## rhombohedral InSe, -3% biaxial strain parallel to (0001)
BEEF-vdW results
strain energy: 13.14 meV atom⁻¹
average in-plane stress (σ_xx + σ_yy)/2 (tensile > 0): -2.222 GPa

## InGaSeTe (P3m1), (0001) in-plane biaxial strain of -1.5%, no out-of-plane cell relaxation
rVV10 results
strain energy: 3.636 meV atom⁻¹
average in-plane stress (σ_xx + σ_yy)/2 (tensile > 0): -1.282 GPa

## copper zinc tin sulfide Cu₂ZnSnS₄ (I4̄), (001) in-plane biaxial strain of +3.6%, no out-of-plane cell relaxation
PET-OMAD-S (machine-learned potential) results
strain energy: 23.23 meV atom⁻¹
average in-plane stress (σ_xx + σ_yy)/2 (tensile > 0): 4.910 GPa

## Mn₂CoSn intermetallic (F4̄3m), +2.4% strain applied along the [111] axis
MACE-MPA-0 (machine-learned potential) results
strain energy: 5.519 meV atom⁻¹
σ (uniaxial, tension positive): 5.172 GPa

## lanthanum lutetium niobium oxide LaLuNb₂O₈ (Cm), (001) in-plane biaxial strain of +2%, no out-of-plane cell relaxation
PBEsol results
strain energy: 9.102 meV atom⁻¹
average in-plane stress (σ_xx + σ_yy)/2 (tensile > 0): 5.231 GPa

## Sr₂AlO₃H (I4mm), (110) in-plane biaxial strain of +3%, no out-of-plane cell relaxation
PBEsol results
remark: doubtful: two programs disagree under PBEsol
strain energy: 16.78 meV atom⁻¹

## 2-MnP₄ (P1̄), +1% biaxial strain parallel to (010)
MACE-MPA-0+D3(BJ) (machine-learned potential) results
strain energy: 3.388 meV atom⁻¹
average in-plane stress (σ_xx + σ_yy)/2 (tensile > 0): 3.876 GPa

## cesium scandium aluminum telluride Cs₂ScAlTe₄ (C2), +3% biaxial strain parallel to (001)
SOGGA11 results
remark: doubtful: it relaxed to a cell whose proportions differ from the given one's by over 8%
strain energy: 4.057 meV atom⁻¹
average in-plane stress (σ_xx + σ_yy)/2 (tensile > 0): 0.392 GPa

## HfZrN₂O (I4mm), +1% strain applied along the [110] axis
PBEsol results
strain energy: 1.211 meV atom⁻¹
σ (uniaxial, tension positive): 2.283 GPa

## corundum-type In2O3 (R-3c), +0.75% biaxial strain in the (11-20) plane
PBEsol results
strain energy: 1.040 meV atom⁻¹
average in-plane stress (σ_xx + σ_yy)/2 (tensile > 0): 1.718 GPa

## orthorhombic Cd₂SnO₄, under +2.4% shear between [001] and [010]
CHGNet 0.3.0+D3(BJ) (machine-learned potential) results
strain energy: 0.932 meV atom⁻¹
shear stress component: 0.917 GPa

## scandium gallium aluminum nitride ScGa₂AlN₄ (P3m1), -4.5% biaxial strain parallel to (0001)
PBEsol results
strain energy: 58.95 meV atom⁻¹
average in-plane stress (σ_xx + σ_yy)/2 (tensile > 0): -18.61 GPa

## ordered Sc₀.₅In₀.₅N (R3m), (0001) in-plane biaxial strain of -1.5%, no out-of-plane cell relaxation
r2SCAN results
strain energy: 8.075 meV atom⁻¹
average in-plane stress (σ_xx + σ_yy)/2 (tensile > 0): -5.553 GPa

## rock salt PbS, -0.5% strain applied along the [110] axis
MACE-MPA-0 (machine-learned potential) results
strain energy: 0.109 meV atom⁻¹
σ (uniaxial, tension positive): -0.258 GPa

## copper zinc gallium telluride CuZn₂GaTe₄ (I4̄2m), +1.6% biaxial strain parallel to (100)
optB88-vdW results
strain energy: 2.867 meV atom⁻¹
average in-plane stress (σ_xx + σ_yy)/2 (tensile > 0): 0.989 GPa

## orthorhombic V₂O₅ (Pmmn), -1.5% biaxial strain parallel to (100)
MACE-MPA-0+D3(BJ) (machine-learned potential) results
strain energy: 2.195 meV atom⁻¹
average in-plane stress (σ_xx + σ_yy)/2 (tensile > 0): -1.878 GPa